DFT results

crystal  case  method  mean length of the bonds involved in the stretch [Å]  Cartesian spring constant between the bonded atoms along the internuclear axis [eV/Å²]  length of the H···O hydrogen bond [Å]
α-cristobalite SiO₂(101) surface with 4.9 single silanol groups per nm²  band of the O-H stretch of hydrogen-bonded OH bonded to Si (one mode per cell) at the reacting site before the step O-Ru(C5H5)* + H2O → O-Ru(OH)* + CpH (earlier: RuCp2 binds at O-H and loses Cp as CpH), simulation cell of 1.6 nm²  r2SCAN+rVV10  0.977  43.5  2.10